First-principles data

When Al3NiZr2 (No. 166) is calculated with DFT-PBEsol, the energy of formation is -0.59 eV/atom.